Formula & Symmetry & Case & Functional & Remark & Emission width at 0 K (electron capture at charge +1) [eV] \\
\hline
monoclinic HfO$_2$ & #14 & vanadium replacing hafnium, N↑ − N↓ equivalent to 0 μB at q = +1 and 1 μB at q = 0 & HISS & such values missed their lab check & 0.57 \\